Calculated properties

Sc₄AgAu₅ (space group P4/mmm, tetragonal)
functional: DFT (r2SCAN)
free-carrier plasma energy without interband screening: 4.92 eV
smallest principal Drude plasma energy ħω_p: 4.75 eV
lowest plasmon energy: 11.61 eV
−ε1/ε2 at 633 nm: 0.35
αs (opaque sample): 42 %
visible light transmittance of a 10 nm film: 46 %

Nb₄VSn₂ (space group R3̄m, rhombohedral)
functional: DFT (r2SCAN)
free-carrier plasma energy without interband screening: 2.70 eV
smallest principal Drude plasma energy ħω_p: 2.44 eV
lowest plasmon energy: 18.69 eV
αs (opaque sample): 44 %
visible light transmittance of a 10 nm film: 18 %
spectral width of the indefinite-permittivity range: 0.00 eV

NbO-type MoN
functional: DFT (r2SCAN)
free-carrier plasma energy without interband screening: 5.32 eV
lowest plasmon energy: 14.18 eV
−ε1/ε2 at 633 nm: 0.04
αs (opaque sample): 44 %
visible light transmittance of a 10 nm film: 21 %
mean ε2 over 800–2500 nm (interband only, no Drude term): 13

Ti₂Cr₃Co (space group R3̄m, rhombohedral)
functional: DFT (r2SCAN)
free-carrier plasma energy without interband screening: 3.62 eV
lowest plasmon energy: 10.79 eV
αs (opaque sample): 38 %
visible light transmittance of a 10 nm film: 14 %
mean ε2 over 800–2500 nm (interband only, no Drude term): 45

CaNiAl₃ (space group P2₁/m, monoclinic)
functional: DFT (r2SCAN)
free-carrier plasma energy without interband screening: 4.54 eV
smallest principal Drude plasma energy ħω_p: 3.36 eV
lowest plasmon energy: 14.40 eV
−ε1/ε2 at 633 nm: 0.23
αs (opaque sample): 37 %
visible light transmittance of a 10 nm film: 26 %

SrRu₂Sn₃ (space group Cmcm, orthorhombic)
functional: DFT (r2SCAN)
free-carrier plasma energy without interband screening: 3.56 eV
smallest principal Drude plasma energy ħω_p: 3.18 eV
lowest plasmon energy: 14.46 eV
−ε1/ε2 at 633 nm: 0.01
αs (opaque sample): 49 %
visible light transmittance of a 10 nm film: 40 %

Mg3Ag (space group P63cm)
functional: DFT (r2SCAN)
free-carrier plasma energy without interband screening: 5.90 eV
smallest principal Drude plasma energy ħω_p: 5.36 eV
lowest plasmon energy: 9.83 eV
−ε1/ε2 at 633 nm: 0.96
αs (opaque sample): 22 %
visible light transmittance of a 10 nm film: 18 %

Nb3Mo2Ru (space group Cmmm)
functional: DFT (r2SCAN)
free-carrier plasma energy without interband screening: 5.31 eV
smallest principal Drude plasma energy ħω_p: 5.25 eV
lowest plasmon energy: 10.82 eV
−ε1/ε2 at 633 nm: 0.19
αs (opaque sample): 35 %
visible light transmittance of a 10 nm film: 14 %

YNi₄ZnAl₂ (space group R3̄m, rhombohedral)
functional: DFT (r2SCAN)
free-carrier plasma energy without interband screening: 4.78 eV
smallest principal Drude plasma energy ħω_p: 3.77 eV
lowest plasmon energy: 15.05 eV
−ε1/ε2 at 633 nm: 0.63
αs (opaque sample): 33 %
visible light transmittance of a 10 nm film: 33 %

CuAgGa (space group P4/nmm)
functional: DFT (r2SCAN)
free-carrier plasma energy without interband screening: 8.04 eV
smallest principal Drude plasma energy ħω_p: 7.46 eV
lowest plasmon energy: 12.09 eV
−ε1/ε2 at 633 nm: 0.70
αs (opaque sample): 24 %
visible light transmittance of a 10 nm film: 24 %

Na₃PdAs₃ (space group C2/m, monoclinic)
functional: DFT (r2SCAN)
free-carrier plasma energy without interband screening: 2.89 eV
smallest principal Drude plasma energy ħω_p: 2.17 eV
lowest plasmon energy: 14.53 eV
αs (opaque sample): 62 %
visible light transmittance of a 10 nm film: 50 %
spectral width of the indefinite-permittivity range: 0.00 eV

MgPt6Sb (space group Fm-3m)
functional: DFT (r2SCAN)
free-carrier plasma energy without interband screening: 4.04 eV
αs (opaque sample): 43 %
visible light transmittance of a 10 nm film: 14 %
mean ε2 over 800–2500 nm (interband only, no Drude term): 29

Ti3MoPt (space group Cmcm)
functional: DFT (r2SCAN)
free-carrier plasma energy without interband screening: 3.24 eV
smallest principal Drude plasma energy ħω_p: 1.78 eV
lowest plasmon energy: 14.01 eV
αs (opaque sample): 37 %
visible light transmittance of a 10 nm film: 12 %
spectral width of the indefinite-permittivity range: 0.00 eV

La6NiGa2 (space group P-62m)
functional: DFT (r2SCAN)
free-carrier plasma energy without interband screening: 2.56 eV
smallest principal Drude plasma energy ħω_p: 1.98 eV
lowest plasmon energy: 11.75 eV
−ε1/ε2 at 633 nm: 0.50
αs (opaque sample): 32 %
visible light transmittance of a 10 nm film: 23 %

Sr₃Pt₂Al₉ (space group Immm, orthorhombic)
functional: DFT (r2SCAN)
free-carrier plasma energy without interband screening: 3.65 eV
smallest principal Drude plasma energy ħω_p: 2.55 eV
lowest plasmon energy: 13.71 eV
−ε1/ε2 at 633 nm: 0.03
αs (opaque sample): 41 %
visible light transmittance of a 10 nm film: 26 %

MgCoRuGe (space group F-43m)
functional: DFT (r2SCAN)
free-carrier plasma energy without interband screening: 4.64 eV
lowest plasmon energy: 19.68 eV
−ε1/ε2 at 633 nm: 0.16
αs (opaque sample): 44 %
visible light transmittance of a 10 nm film: 28 %
mean ε2 over 800–2500 nm (interband only, no Drude term): 24

TiTaCrRh (space group F-43m)
functional: DFT (r2SCAN)
free-carrier plasma energy without interband screening: 2.97 eV
lowest plasmon energy: 10.54 eV
αs (opaque sample): 37 %
visible light transmittance of a 10 nm film: 8 %
mean ε2 over 800–2500 nm (interband only, no Drude term): 49

Mg₂Si (space group P4/nmm, tetragonal)
functional: DFT (r2SCAN)
free-carrier plasma energy without interband screening: 3.92 eV
smallest principal Drude plasma energy ħω_p: 2.89 eV
lowest plasmon energy: 0.99 eV
above-plasmon transparency window width: 0.00 eV
αs (opaque sample): 50 %
visible light transmittance of a 10 nm film: 12 %

Y₂RhAl₃ (space group P6₃/mmc, hexagonal)
functional: DFT (r2SCAN)
free-carrier plasma energy without interband screening: 2.60 eV
smallest principal Drude plasma energy ħω_p: 2.17 eV
lowest plasmon energy: 15.33 eV
αs (opaque sample): 46 %
visible light transmittance of a 10 nm film: 23 %
spectral width of the indefinite-permittivity range: 0.00 eV

SrAgGa₂Sn (space group Imm2, orthorhombic)
functional: DFT (r2SCAN)
free-carrier plasma energy without interband screening: 4.35 eV
smallest principal Drude plasma energy ħω_p: 3.46 eV
lowest plasmon energy: 12.35 eV
αs (opaque sample): 42 %
visible light transmittance of a 10 nm film: 17 %
spectral width of the indefinite-permittivity range: 0.00 eV

BaIr2Sn2 (space group I4/mmm)
functional: DFT (r2SCAN)
free-carrier plasma energy without interband screening: 3.41 eV
smallest principal Drude plasma energy ħω_p: 2.79 eV
lowest plasmon energy: 12.40 eV
αs (opaque sample): 50 %
visible light transmittance of a 10 nm film: 29 %
spectral width of the indefinite-permittivity range: 0.00 eV

Ca2RhSn8 (space group P4/mmm)
functional: DFT (r2SCAN)
free-carrier plasma energy without interband screening: 3.58 eV
smallest principal Drude plasma energy ħω_p: 2.80 eV
lowest plasmon energy: 13.58 eV
−ε1/ε2 at 633 nm: 0.74
αs (opaque sample): 26 %
visible light transmittance of a 10 nm film: 17 %

Sc₃Ni₂Ga (space group P4/mmm, tetragonal)
functional: DFT (r2SCAN)
free-carrier plasma energy without interband screening: 4.93 eV
smallest principal Drude plasma energy ħω_p: 4.00 eV
lowest plasmon energy: 13.73 eV
αs (opaque sample): 46 %
visible light transmittance of a 10 nm film: 34 %
spectral width of the indefinite-permittivity range: 0.00 eV

Y₆Ru₅Cu (space group Cmmm, orthorhombic)
functional: DFT (r2SCAN)
free-carrier plasma energy without interband screening: 4.54 eV
smallest principal Drude plasma energy ħω_p: 4.33 eV
lowest plasmon energy: 11.44 eV
−ε1/ε2 at 633 nm: 0.22
αs (opaque sample): 41 %
visible light transmittance of a 10 nm film: 35 %